DFT results

Compound  Space group  Method  Result
RhMoW  I4mm, no. 107  r²SCAN  zz component of the W electric-field-gradient tensor in its principal axis system -4.66 ×10²¹ V/m²; W quadrupolar asymmetry parameter η_Q 0.00; zz component of the Mo electric-field-gradient tensor in its principal axis system -2.91 ×10²¹ V/m²; Mo quadrupolar asymmetry parameter η_Q 0.00; magnitude of e²qQ/h at the Mo site 1.55 MHz; maximum molybdenum nuclear quadrupole resonance (NQR) frequency 0.465 MHz
CrTiF6  I4/mmm  r2SCAN+U  zz component of the Cr electric-field-gradient tensor in its principal axis system -8.68 ×10²¹ V/m²; Cr quadrupolar asymmetry parameter η_Q 0.01; magnitude of e²qQ/h at the Cr site 31.5 MHz; maximum chromium nuclear quadrupole resonance (NQR) frequency 15.7 MHz; zz component of the Ti electric-field-gradient tensor in its principal axis system -4.30 ×10²¹ V/m²; Ti quadrupolar asymmetry parameter η_Q 0.00
ZrAcSbO6  P-31c, no. 163  r²SCAN  zz component of the Ac electric-field-gradient tensor in its principal axis system -10.9 ×10²¹ V/m²; Ac quadrupolar asymmetry parameter η_Q 0.00; zz component of the Zr electric-field-gradient tensor in its principal axis system 6.05 ×10²¹ V/m²; Zr quadrupolar asymmetry parameter η_Q 0.00; magnitude of e²qQ/h at the Zr site 25.8 MHz; maximum zirconium nuclear quadrupole resonance (NQR) frequency 7.73 MHz
Pb6O10BN  Pmmn, no. 59  r2SCAN+rVV10  zz component of the B electric-field-gradient tensor in its principal axis system 2.59 ×10²¹ V/m²; B quadrupolar asymmetry parameter η_Q 0.17; magnitude of e²qQ/h at the B site 2.54 MHz; maximum boron nuclear quadrupole resonance (NQR) frequency 1.28 MHz; zz component of the N electric-field-gradient tensor in its principal axis system -0.38 ×10²¹ V/m²; N quadrupolar asymmetry parameter η_Q 0.64
Al2La2GeS8  Cmc21, no. 36  r²SCAN  zz component of the La electric-field-gradient tensor in its principal axis system 10.2 ×10²¹ V/m²; La quadrupolar asymmetry parameter η_Q 0.38; magnitude of e²qQ/h at the La site 50.6 MHz; maximum lanthanum nuclear quadrupole resonance (NQR) frequency 10.7 MHz; zz component of the Al electric-field-gradient tensor in its principal axis system 1.15 ×10²¹ V/m²; Al quadrupolar asymmetry parameter η_Q 0.56
NbSc5  Cmmm, no. 65  r²SCAN  zz component of the Nb electric-field-gradient tensor in its principal axis system -0.48 ×10²¹ V/m²; Nb quadrupolar asymmetry parameter η_Q 0.22; magnitude of e²qQ/h at the Nb site 3.71 MHz; maximum niobium nuclear quadrupole resonance (NQR) frequency 0.617 MHz
PuPd2Si2  I4/mmm  r²SCAN  zz component of the Pd electric-field-gradient tensor in its principal axis system -0.37 ×10²¹ V/m²; Pd quadrupolar asymmetry parameter η_Q 0.83; magnitude of e²qQ/h at the Pd site 5.91 MHz; maximum palladium nuclear quadrupole resonance (NQR) frequency 1.61 MHz; zz component of the Si electric-field-gradient tensor in its principal axis system 1.23 ×10²¹ V/m²; Si quadrupolar asymmetry parameter η_Q 0.44
MgHgSeS  R3m  r2SCAN+rVV10  zz component of the Mg electric-field-gradient tensor in its principal axis system 0.55 ×10²¹ V/m²; Mg quadrupolar asymmetry parameter η_Q 0.00; magnitude of e²qQ/h at the Mg site 2.64 MHz; maximum magnesium nuclear quadrupole resonance (NQR) frequency 0.791 MHz; zz component of the Se electric-field-gradient tensor in its principal axis system -6.94 ×10²¹ V/m²; Se quadrupolar asymmetry parameter η_Q 0.00
Bi2La4N2Se  C2/m, no. 12  r2SCAN+rVV10  zz component of the Bi electric-field-gradient tensor in its principal axis system 94.0 ×10²¹ V/m²; Bi quadrupolar asymmetry parameter η_Q 0.28; magnitude of e²qQ/h at the Bi site 959 MHz; maximum bismuth nuclear quadrupole resonance (NQR) frequency 159 MHz; zz component of the N electric-field-gradient tensor in its principal axis system -1.27 ×10²¹ V/m²; N quadrupolar asymmetry parameter η_Q 0.06
Co2Sr2Si2C  C2/m, no. 12  r²SCAN  zz component of the Sr electric-field-gradient tensor in its principal axis system 2.30 ×10²¹ V/m²; Sr quadrupolar asymmetry parameter η_Q 0.02; magnitude of e²qQ/h at the Sr site 16.9 MHz; maximum strontium nuclear quadrupole resonance (NQR) frequency 2.82 MHz; zz component of the Co electric-field-gradient tensor in its principal axis system 2.99 ×10²¹ V/m²; Co quadrupolar asymmetry parameter η_Q 0.78
Ag2LiKI4  I222, no. 23  r2SCAN+rVV10  zz component of the K electric-field-gradient tensor in its principal axis system -0.136 ×10²¹ V/m²; K quadrupolar asymmetry parameter η_Q 0.87; magnitude of e²qQ/h at the K site 0.198 MHz; maximum potassium nuclear quadrupole resonance (NQR) frequency 0.111 MHz; zz component of the Li electric-field-gradient tensor in its principal axis system 0.033 ×10²¹ V/m²; Li quadrupolar asymmetry parameter η_Q 0.20
Ag5LiF6  C2/m, no. 12  r²SCAN  zz component of the Li electric-field-gradient tensor in its principal axis system -0.023 ×10²¹ V/m²; Li quadrupolar asymmetry parameter η_Q 0.02; magnitude of e²qQ/h at the Li site 0.023 MHz; maximum lithium nuclear quadrupole resonance (NQR) frequency 0.011 MHz
BiMg2O2(PO4)  Pnma  r²SCAN  zz component of the Bi electric-field-gradient tensor in its principal axis system -43.0 ×10²¹ V/m²; Bi quadrupolar asymmetry parameter η_Q 0.18; magnitude of e²qQ/h at the Bi site 439 MHz; maximum bismuth nuclear quadrupole resonance (NQR) frequency 73.0 MHz; zz component of the P electric-field-gradient tensor in its principal axis system -0.94 ×10²¹ V/m²; P quadrupolar asymmetry parameter η_Q 0.06
CrCmPoO6  P-31c, no. 163  r²SCAN  zz component of the O electric-field-gradient tensor in its principal axis system 9.69 ×10²¹ V/m²; O quadrupolar asymmetry parameter η_Q 0.74; magnitude of e²qQ/h at the O site 6.00 MHz; maximum oxygen nuclear quadrupole resonance (NQR) frequency 1.66 MHz
ScYCS  P63mc, no. 186  r²SCAN  zz component of the Y electric-field-gradient tensor in its principal axis system 0.00 ×10²¹ V/m²; zz component of the Sc electric-field-gradient tensor in its principal axis system 0.156 ×10²¹ V/m²; Sc quadrupolar asymmetry parameter η_Q 0.00; magnitude of e²qQ/h at the Sc site 0.832 MHz; maximum scandium nuclear quadrupole resonance (NQR) frequency 0.178 MHz; zz component of the C electric-field-gradient tensor in its principal axis system 0.33 ×10²¹ V/m²
ZnNi3Mg2  P63/mmc, no. 194  r²SCAN  zz component of the Mg electric-field-gradient tensor in its principal axis system -0.56 ×10²¹ V/m²; Mg quadrupolar asymmetry parameter η_Q 0.00; magnitude of e²qQ/h at the Mg site 2.71 MHz; maximum magnesium nuclear quadrupole resonance (NQR) frequency 0.814 MHz; zz component of the Ni electric-field-gradient tensor in its principal axis system -4.67 ×10²¹ V/m²; Ni quadrupolar asymmetry parameter η_Q 0.19
Ac2Fe2Si2C  C2/m  r²SCAN  zz component of the Ac electric-field-gradient tensor in its principal axis system 10.6 ×10²¹ V/m²; Ac quadrupolar asymmetry parameter η_Q 0.42; zz component of the Fe electric-field-gradient tensor in its principal axis system -3.05 ×10²¹ V/m²; Fe quadrupolar asymmetry parameter η_Q 0.49; zz component of the Si electric-field-gradient tensor in its principal axis system 3.09 ×10²¹ V/m²; Si quadrupolar asymmetry parameter η_Q 0.91
silver(II) hexafluoroantimonate  P-1, no. 2  r2SCAN+rVV10  zz component of the Ag electric-field-gradient tensor in its principal axis system -24.8 ×10²¹ V/m²; Ag quadrupolar asymmetry parameter η_Q 0.12; zz component of the Sb electric-field-gradient tensor in its principal axis system 5.68 ×10²¹ V/m²; Sb quadrupolar asymmetry parameter η_Q 0.74; magnitude of e²qQ/h at the Sb site 74.5 MHz; maximum antimony nuclear quadrupole resonance (NQR) frequency 20.6 MHz
Zn2Ag3Sr3  Cmcm, no. 63  r²SCAN  zz component of the Zn electric-field-gradient tensor in its principal axis system 2.65 ×10²¹ V/m²; Zn quadrupolar asymmetry parameter η_Q 0.03; magnitude of e²qQ/h at the Zn site 7.82 MHz; maximum zinc nuclear quadrupole resonance (NQR) frequency 2.34 MHz
Ta2AgSe2S4  C2/m, no. 12  r2SCAN+rVV10  zz component of the Se electric-field-gradient tensor in its principal axis system -9.30 ×10²¹ V/m²; Se quadrupolar asymmetry parameter η_Q 0.67
SrGa2P2  P21/c  r²SCAN  zz component of the Sr electric-field-gradient tensor in its principal axis system 1.96 ×10²¹ V/m²; Sr quadrupolar asymmetry parameter η_Q 0.44; magnitude of e²qQ/h at the Sr site 14.4 MHz; maximum strontium nuclear quadrupole resonance (NQR) frequency 2.37 MHz
C12H10N2O4S  P-1  r2SCAN+rVV10  zz component of the S electric-field-gradient tensor in its principal axis system 6.31 ×10²¹ V/m²; S quadrupolar asymmetry parameter η_Q 0.09; magnitude of e²qQ/h at the S site 10.6 MHz; maximum sulfur nuclear quadrupole resonance (NQR) frequency 5.30 MHz
AgMnTe2  Ibam  r2SCAN+rVV10  zz component of the Ag electric-field-gradient tensor in its principal axis system 1.62 ×10²¹ V/m²; Ag quadrupolar asymmetry parameter η_Q 0.76; zz component of the Mn electric-field-gradient tensor in its principal axis system 0.72 ×10²¹ V/m²; Mn quadrupolar asymmetry parameter η_Q 0.17; magnitude of e²qQ/h at the Mn site 5.72 MHz; maximum manganese nuclear quadrupole resonance (NQR) frequency 1.71 MHz
ZnNb4C2  Cmcm, no. 63  r²SCAN  zz component of the Zn electric-field-gradient tensor in its principal axis system 0.19 ×10²¹ V/m²; Zn quadrupolar asymmetry parameter η_Q 0.43; magnitude of e²qQ/h at the Zn site 0.563 MHz; maximum zinc nuclear quadrupole resonance (NQR) frequency 0.163 MHz; zz component of the C electric-field-gradient tensor in its principal axis system -0.54 ×10²¹ V/m²; C quadrupolar asymmetry parameter η_Q 0.06
Hf2TiNiPd3As4  Pm  r²SCAN  zz component of the Ti electric-field-gradient tensor in its principal axis system -2.46 ×10²¹ V/m²; Ti quadrupolar asymmetry parameter η_Q 0.40; magnitude of e²qQ/h at the Ti site 14.7 MHz; maximum titanium nuclear quadrupole resonance (NQR) frequency 3.09 MHz; zz component of the Ni electric-field-gradient tensor in its principal axis system -1.94 ×10²¹ V/m²; Ni quadrupolar asymmetry parameter η_Q 0.60
CaRu2B2  C2/c  r²SCAN  zz component of the Ca electric-field-gradient tensor in its principal axis system 1.50 ×10²¹ V/m²; Ca quadrupolar asymmetry parameter η_Q 0.06; magnitude of e²qQ/h at the Ca site 1.48 MHz; maximum calcium nuclear quadrupole resonance (NQR) frequency 0.318 MHz; zz component of the Ru electric-field-gradient tensor in its principal axis system -9.06 ×10²¹ V/m²; Ru quadrupolar asymmetry parameter η_Q 0.67
AgNiSb2  P-3m1, no. 164  r²SCAN  zz component of the Ni electric-field-gradient tensor in its principal axis system -1.34 ×10²¹ V/m²; Ni quadrupolar asymmetry parameter η_Q 0.00; magnitude of e²qQ/h at the Ni site 5.25 MHz; maximum nickel nuclear quadrupole resonance (NQR) frequency 2.62 MHz; zz component of the Ag electric-field-gradient tensor in its principal axis system -6.85 ×10²¹ V/m²; Ag quadrupolar asymmetry parameter η_Q 0.00
V6GeSi  Pm-3, no. 200  r²SCAN  zz component of the V electric-field-gradient tensor in its principal axis system 2.11 ×10²¹ V/m²; V quadrupolar asymmetry parameter η_Q 0.99; magnitude of e²qQ/h at the V site 2.66 MHz; maximum vanadium nuclear quadrupole resonance (NQR) frequency 0.510 MHz; zz component of the Ge electric-field-gradient tensor in its principal axis system 0.00 ×10²¹ V/m²; zz component of the Si electric-field-gradient tensor in its principal axis system 0.00 ×10²¹ V/m²
MgCuF6  P312, no. 149  r²SCAN  zz component of the Cu electric-field-gradient tensor in its principal axis system 13.0 ×10²¹ V/m²; Cu quadrupolar asymmetry parameter η_Q 0.11; magnitude of e²qQ/h at the Cu site 68.9 MHz; maximum copper nuclear quadrupole resonance (NQR) frequency 34.5 MHz; zz component of the Mg electric-field-gradient tensor in its principal axis system -0.86 ×10²¹ V/m²; Mg quadrupolar asymmetry parameter η_Q 0.01
AlZn3Pd4Sr2  P-4m2, no. 115  r²SCAN  zz component of the Sr electric-field-gradient tensor in its principal axis system -1.02 ×10²¹ V/m²; Sr quadrupolar asymmetry parameter η_Q 0.37; magnitude of e²qQ/h at the Sr site 7.55 MHz; maximum strontium nuclear quadrupole resonance (NQR) frequency 1.24 MHz; zz component of the Al electric-field-gradient tensor in its principal axis system -0.15 ×10²¹ V/m²; Al quadrupolar asymmetry parameter η_Q 0.00
PuNpSr2O6  P21/c, no. 14  r2SCAN+U  zz component of the Sr electric-field-gradient tensor in its principal axis system -5.84 ×10²¹ V/m²; Sr quadrupolar asymmetry parameter η_Q 0.40; magnitude of e²qQ/h at the Sr site 43.0 MHz; maximum strontium nuclear quadrupole resonance (NQR) frequency 7.08 MHz
Al5ZnRu4  P4/mmm, no. 123  r²SCAN  zz component of the Zn electric-field-gradient tensor in its principal axis system -6.16 ×10²¹ V/m²; Zn quadrupolar asymmetry parameter η_Q 0.00; magnitude of e²qQ/h at the Zn site 18.2 MHz; maximum zinc nuclear quadrupole resonance (NQR) frequency 5.45 MHz